{"formula": "Al(CH₃)₂ClI on the Al/Sc-terminated (111) surface of Al₃Sc", "xc": "r2SCAN+rVV10//rev-vdW-DF2", "remark": "the same calculation in rev-vdW-DF2 missed its lab check; some starts fell apart, so it may be short-lived", "formation energy with Al(s), CH₄(g), HCl(g), HI(g) and H₂(g) as reference species [eV]": -2.84}
{"formula": "amorphous InGaZnO4", "case": "O atom (neighbours Ga at 1.80 Å (which has 4 O), Zn at 1.87 Å (4 O), In at 2.20 Å (6 O); 3.53 Å from the defect) at an O vacancy (charge 0; the missing O was bonded to 1 Ga and 2 Zn; nearest metals Zn at 1.8 Å, Zn at 2.4 Å, Ga at 3.5 Å, Zn at 3.6 Å and Zn at 3.6 Å)", "xc": "LAK ΔSCF on r2SCAN geometries", "remark": "not checked against measurements; a learned potential made the glass; it may ionize in a larger cell; includes a lasting rearrangement of the glass", "core-electron binding energy shift ΔCEBE of O 1s from the O mean in the defect-free film [eV]": -0.38}
{"formula": "ordinary germanium-germanium bond near the boundary between nitridated GeO₂ and the Ge(001) surface", "case": "1.1 Å into the Ge from interface 2, total charge 0, reaction: Ge-Ge + H2 → Ge-H + H-Ge", "xc": "r2SCAN+rVV10", "remark": "one path at one site in one model; not checked against measurements", "forward energy barrier [eV]": 2.54, "activation energy for the reverse reaction, Ea,r [eV]": 1.74, "total-energy change from initial to final state [eV]": 0.80}
{"formula": "Si₀.₅Ge₀.₅(100)(2×1) surface with one hydrogen atom bonded to each end of every dimer", "case": "C atom (in C2H5; bonded to 3 H and C) of reacted C2H4 (turned into C2H5 (with H from the slab, on Si)), at a coverage of 0.82/nm²", "xc": "PBEsol ΔSCF on r2SCAN+rVV10 geometries", "remark": "not checked against measurements; one random arrangement of the alloy; other products may be lower", "C 1s BE shift (reference: C attached to C and 2 H in C₂H₄ vapor) [eV]": -1.54}
{"formula": "gas-phase dissociative ionization e⁻ + n-C5H12 → nBu⁺ (rearranged) + CH3 + 2 e⁻", "case": "parent molecule: pentane", "xc": "ωB97M-V//ωB97X-D3(BJ)", "0 K thermochemical threshold energy [eV]": 10.73}
{"formula": "gas-phase reaction WEt6 + NH3 → WEt5(NH2) + C2H6", "xc": "ωB97M(2)//PBE0-D3(BJ)", "remark": "not checked against measurements; the barrier from the reactants' complex may be much higher", "enthalpy of activation, ΔH‡, at T = 298 K for a single step, with separated reactants as the zero of enthalpy [kJ mol⁻¹]": 75.2}
{"formula": "SiH₂(OH)-Ge(GeH₃)₃ cluster model of SiGe at the first transition state of silicon–germanium bond scission by OH⁻ in water", "case": "3 further explicit waters, etchant at 1 mol/L, associative path; at this point: Si-O forms", "xc": "B3LYP-D4/C-PCM", "r(Si–Ge_leaving) [Å]": 2.389, "magnitude of the imaginary vibrational frequency [cm⁻¹]": 94, "interatomic distance r(Si-O) for the developing bond [Å]": 2.678, "∠(forming bond, bond to LG) [°]": 84}
{"formula": "cubic diamond (carbon)", "case": "Cu(C), charge -1, spin 1, about C2v symmetry, nucleus: C with 3 C at 1.50 Å and 1 Cu at 1.81 Å, 1.81 Å from the atom with the most spin, mean of 2 alike", "xc": "DD-PBE0 on HSE06 geometries", "¹³C Fermi contact term a [MHz]": 42.5, "axial component b of the carbon-13 hyperfine tensor (A∥ = a + 2b) [MHz]": 20.9, "integrated spin magnetization in the atom's Voronoi volume [electrons]": 0.336}
{"formula": "elemental silicon", "case": "nearest-neighbor Al(Si)–Au(Si) pair, net spin moment: 1 μB for charge -1, 0 μB for charge -2", "xc": "HSE06 + one-dimensional multiphonon theory", "remark": "such values missed their lab check badly, and real capture can be far faster", "σn (direct multiphonon, 300 K, q = -1) [cm²]": 4e-17, "σn (direct multiphonon, 150 K, q = -1) [cm²]": 2.1e-17, "σn (direct multiphonon, 450 K, q = -1) [cm²]": 4.8e-17, "electron trapping coefficient at 300 K via direct multiphonon emission, trap charge state -1 prior to capture [cm³/s]": 8.3e-10, "activation energy of the electron capture cross-section near 300 K, charge state -1 [eV]": 0.02}
{"formula": "pristine Ru(0001)", "case": "reaction nPrCOOH → C4H7O2* + H* (by O-H scission; nPrCOOH = butanoic acid), A = 1.01 nm² per cell", "xc": "r2SCAN+rVV10", "remark": "this method missed its lab check on barriers", "reaction barrier from the adsorbed state [eV]": 0.37, "TS energy relative to separated reactants [eV]": -0.90}
{"formula": "LiMg₂Tl", "sg": "Fm3̄m, cubic", "case": "relaxed using the r2SCAN functional", "xc": "r2SCAN + Boltzmann transport with a constant mean free path", "remark": "this method missed its lab check; the lattice has imaginary phonons at 295 K in one or more functionals; the bands' parts of the mean Hall coefficient nearly cancel, so unequal scattering could change even its sign", "low-field ordinary Hall constant at 295 K (positive if hole-like) [×10⁻¹⁰ m³/C]": 1.40}
{"formula": "Si substituting for Mo in free-standing monolayer 2H-MoSe₂", "xc": "rev-vdW-DF2", "remark": "such values missed their lab check", "charge-state transition level (-/2-) referenced to the VBM [eV]": 1.62, "charge-state transition level (-/2-) under the CBM [eV]": -0.12, "charge-state transition energy E(-1/-2) on the absolute vacuum scale [eV]": -3.92}